Calculated properties

HSE06 on r2SCAN geometries gives an O atom (bonded to 3 In; 3.30 Å from the defect) at interstitial H (charge -1; as a hydroxyl; nearest metals Zn at 2.4 Å, Zn at 2.5 Å, Zn at 2.6 Å, In at 2.6 Å and Ga at 2.8 Å) in InGaZnO4 (amorphous) (remark: such values missed their lab check; a learned potential made the glass; it may ionize in a larger cell; metals trap two of the electrons, and in HSE06 such forms are almost never as stable as charge +1) a nuclear quadrupole coupling constant C_Q of ¹⁷O of 4.71 MHz.